Calculated properties

When the (001) surface of rock-salt HfN (space group Fm-3m) (13.5 Å film) is calculated with PET-MAD-S 1.6 (machine-learned potential), the surface formation energy is 1.4 J/m^2.

When Mg6CdZnO8 (space group P2/m) is calculated with MACE-MPA-0 (machine-learned potential), the K_0 is 147 GPa.

We ran PBE+D3(BJ) on WNbS3Te (space group P3m1) (remark: doubtful) and found that its electronic density of states near the Fermi level (within about 0.4 eV) is 0.481 states/eV per atom.

We ran MACE-MPA-0 (machine-learned potential) on the (11-20) surface plane of YScO3 (space group P3m1) (5.3 Å film) and found that its surface formation energy is 1.3 J/m^2.

We ran HSE06 hybrid DFT on the neutral selenium vacancy (next to 1 Cd and 3 Hg) in ordered Cd0.6Hg0.4Se0.4Te0.6 (space group Cm) (30-atom cell) and found that its calculated largest eigenvalue gap in the neighborhood of the Fermi level is 1.151 eV and its calculated HOMO-LUMO energy gap ΔE_HL is 1.151 eV.

We ran PET-OMat-S (machine-learned potential) on ordered Hf0.2Zr0.8 (space group P-6m2) and found that its K_0 is 92 GPa.

We ran optB88-vdW on a sheet of SrBiS2F (space group P4/nmm) (1 layer) and found that its EA is 4.5 eV.

We ran SevenNet-0 (machine-learned potential) on the (10-10) surface plane of MnBi (space group P63/mmc) (3.7 Å film) and found that its surface formation energy is 0.5 J/m^2.